{"formula": "C8H6Br2N2", "sg": "Pca2_1", "xc": "rVV10", "remark": "without LO-TO splitting", "top zone-centre optical mode [cm^-1]": 3290}